HSE06 gives neutral fluorine in an interstitial position in orthorhombic ZrSSe in Pnma (supercell size: 24 atoms, reference: pure elements) (remark: doubtful: it includes the strain energy of another functional's geometry) a formation energy of -1.94 eV. SevenNet-0 (machine-learned potential) gives neutral fluorine in an interstitial position in trigonal Ga$_{3}$Al$_{3}$N$_{5}$As in P3m1 (supercell size: 48 atoms, reference: pure elements) a formation energy of -2.80 eV. MACE-MPA-0 (machine-learned potential) gives the neutral Ir vacancy in Y2IrNiAl in Imm2 (vs. pure elements, 30 atoms/cell) a formation energy of 2.67 eV. rVV10 gives a neutral H interstitial in Ge2Sb4STe7 in Cm (42-atom cell, from the pure elements) a formation energy of 0.66 eV. r2SCAN gives a neutral zinc interstitial in trigonal MgCdZn$_{2}$Se$_{4}$ in P3m1 (supercell size: 32 atoms, reference: pure elements) a formation energy of 2.25 eV. r2SCAN+SOC gives the neutral tin vacancy (site 2 of 3) in tetragonal Ca$_{2}$RhIr$_{3}$Sn$_{4}$ in P$\bar{4}$m2 (supercell size: 30 atoms, reference: pure elements) (remark: doubtful: it includes the strain energy of another functional's geometry) a formation energy of 2.51 eV. GAM predicts that a neutral Ti-on-Pd antisite in Ti2PdCu2 in P4/nmm (40-atom cell, from the pure elements) (remark: doubtful: it includes the strain energy of another functional's geometry) has a formation energy of 1.85 eV. LDA gives a neutral indium-on-nickel antisite in cubic Ni$_{4}$CuIn in F$\bar{4}$3m (supercell size: 24 atoms, reference: pure elements) (remark: not the ground state; doubtful: it includes the strain energy of another functional's geometry) a formation energy of 0.65 eV. PBEsol gives the neutral cobalt vacancy (site 1 of 13) in monoclinic Co$_{13}$Pd in Cm (42-atom simulation cell, Pd-rich chemical potentials) a formation energy of 2.20 eV. HSE06 gives neutral nitrogen in an interstitial position in tetragonal Ru$_{5}$CoAl$_{6}$ in P4/mmm (supercell size: 24 atoms, reference: pure elements) (remark: doubtful: it includes the strain energy of another functional's geometry) a formation energy of 0.07 eV. PBEsol gives a neutral gold-on-magnesium antisite in rhombohedral SrMg$_{2}$ScAu$_{4}$ in R$\bar{3}$m (supercell size: 32 atoms, reference: pure elements) a formation energy of 0.39 eV. r2SCAN predicts that a neutral nitrogen interstitial in trigonal ScInAlN$_{3}$ in P3m1 (supercell size: 48 atoms, reference: pure elements) has a formation energy of 2.72 eV. mBEEF predicts that the neutral lutetium vacancy in triclinic LuWO$_{4}$Cl in P$\bar{1}$ (supercell size: 42 atoms, reference: pure elements) (remark: doubtful: it includes the strain energy of another functional's geometry) has a formation energy of 13.27 eV. BEEF-vdW predicts that a neutral nickel-on-iron antisite in tetragonal FeCo$_{2}$PdNi$_{4}$ in P$\bar{4}$m2 (supercell size: 32 atoms, reference: pure elements) (remark: doubtful: it includes the strain energy of another functional's geometry) has a formation energy of 0.28 eV. PET-MAD-S 1.6 (machine-learned potential) predicts that the neutral tantalum vacancy (next to 8 Nb and 6 Ta) in tetragonal Ta$_{5}$Nb$_{4}$Pd in P4/mmm (supercell size: 40 atoms, reference: pure elements) has a formation energy of 2.91 eV. r2SCAN predicts that the neutral gallium vacancy (5-fold site) in tetragonal Y$_{2}$AuCu$_{4}$Ga$_{3}$ in P$\bar{4}$m2 (supercell size: 30 atoms, reference: pure elements) has a formation energy of 1.46 eV.